DFT results

| compound | space group | case | observed | theory | remark | result |
|---|---|---|---|---|---|---|
| Hg4CaS3Te2 | R3m | - | - | PET-MAD-S 1.6 (machine-learned potential) | - | elastic stiffness c44 2.25 GPa; Poisson's ratio from the Hill-averaged bulk and shear moduli 0.413 |
| Sb4O4TeS | Cmmm | - | - | HSE06 | doubtful | computed band gap Eg 0.20 eV |
| Cd3MgSSe3 | R3m | - | - | PET-OMat-S (machine-learned potential) | - | enthalpy of formation -0.78 eV atom⁻¹ |
| CuCd3 | Pmm2 | on the lattice of Ag3Cu | - | r²SCAN+D4 | doubtful | Fermi velocity averaged over the Fermi surface 13.45 10⁵ m/s |
| CuKTe | Cmcm | - | - | N12 | - | mean clamped-ion dielectric constant 3.797; directionally averaged long-wavelength refractive index 1.949 |
| In2AlGaPAs3 | Pmm2 | - | - | PBEsol | without LO-TO splitting | highest optical phonon frequency at Γ 343 1/cm |
| TaNbO2Br4I2 | Cm | +1.6% uniaxial strain along [001] | - | rVV10 | - | ΔE vs. the undeformed cell 0.416 meV per atom; stress along the uniaxial loading direction (positive for tension) 0.299 GPa |
| Cu2Si | Cmcm | - | - | PET-MAD-S 1.6 (machine-learned potential) | - | lowest zone-center optical phonon frequency (negative if imaginary) 67.90 1/cm |
| 3R-WS2 | R3m | +1.2% shear strain between [11-20] and [1-100] | unstrained WS2 (3R, R3m): smallest direct gap = 2.06 eV (77 K, A exciton transition energy, exciton binding not added) | HSEsol | - | computed minimum direct band gap 2.417 eV |
| Ti2SiO | R3m | - | - | HSE12 | - | computed band gap Eg 0.00 eV |
| In2MnCr3 | P4mm | - | - | r2SCAN | doubtful | computed band gap Eg 0.00 eV |
| TaPtCu | P-6m2 | - | - | PBEsol | - | direction-averaged ρλ 8.212 10⁻¹⁶ Ω m²; resistivity–mean free path product in the basal plane 10.10 10⁻¹⁶ Ω m²; c-axis resistivity–mean free path product 5.975 10⁻¹⁶ Ω m²; Poisson's ratio from the Hill-averaged bulk and shear moduli 0.341; longitudinal sound speed in the polycrystalline material 4.643 km/s; polycrystalline shear wave velocity 2.278 km/s |
| HgPb2Se2Te | P-3m1 | - | - | r2SCAN | - | enthalpy of formation -0.40 eV atom⁻¹ |
| Mg4SiGeO8 | P3m1 | - | - | DD-RSH-CAM | - | computed band gap Eg 8.18 eV |
| TiMgF6 | C2/m | - | - | PBEsol | - | computed minimum direct band gap 4.717 eV |
| BaSrZn2SiSn | P3m1 | - | - | PBEsol | - | K0 46 GPa |
| AuAg2In | I4/mmm | - | - | mBEEF | - | DOS near EF (about ±0.2 eV) 0.278 states/eV per atom; Fermi velocity averaged over the Fermi surface 11.88 10⁵ m/s |
| MgNi2Al | P4/mmm | +2.25% uniaxial strain along [110], other dimensions held | - | mBEEF | - | DOS near EF (about ±0.2 eV) 0.530 states/eV per atom; Fermi velocity averaged over the Fermi surface 5.027 10⁵ m/s; ΔE vs. the undeformed cell 5.132 meV per atom; stress along the uniaxial loading direction (positive for tension) 5.443 GPa |
| Ge4SnC3 | P3m1 | - | - | LDA | without LO-TO splitting | highest optical phonon frequency at Γ 861 1/cm |
| Rb2BiOF5 | I4mm | - | - | TASK | doubtful | harmonic average of the effective mass of holes over crystal directions 7.916 m_e |
| gamma-GeTe | Pnma | - | GeTe (R3m): density = 6.14 g/cm³ | PBEsol | - | ρ 6.292 g/cm^3; average nearest-neighbor distance ⟨dNN⟩ 2.877 Å; lattice parameter a 7.263 Å; unit cell dimension b 4.092 Å; unit-cell parameter c 7.112 Å; mean distance d_avg of the 8 nearest atoms from the Ge site 3.147 Å |
| 2H delafossite AlAuO2 | - | - | - | HSE06 | - | lowest zone-center optical phonon frequency (negative if imaginary) 60.27 1/cm |
| InAgTi4N2 | P-6m2 | - | - | PBEsol | - | computed band gap Eg 0.00 eV |
| CoPt3Fe2 | C2/m | - | - | N12 | - | magnetization M 1.42 Bohr magnetons per atom |
| MgNa2H4 | I4/mmm | - | - | LDA | - | computed minimum direct band gap 3.688 eV |
| RuY2Si | Amm2 | - | - | r2SCAN | without LO-TO splitting | highest optical phonon frequency at Γ 338 1/cm |
| Al3CuLa2 | Cm | - | - | MACE-MPA-0 (machine-learned potential) | - | enthalpy of formation -0.41 eV atom⁻¹ |
| Sn2Ni3Cu3 | Fmmm | - | - | r2SCAN | - | average distance between Cu and its 12 nearest neighbours 2.653 Å |
| CaZn2Ge2 | C2/m | - | - | PBEsol | without LO-TO splitting | highest optical phonon frequency at Γ 245 1/cm |
| H2HgF4 | C2/m | - | - | r²SCAN+D3(BJ) | - | lowest zone-center optical phonon frequency (negative if imaginary) 86.08 1/cm |
| CsKLi2Sn2S4 | Cm | - | - | LDA | doubtful: it includes the strain energy of another functional's geometry | enthalpy of formation -1.04 eV atom⁻¹ |
| AuV4C2S | P-6m2 | - | - | r2SCAN | - | ρ(300 K) 55.9 μΩ cm |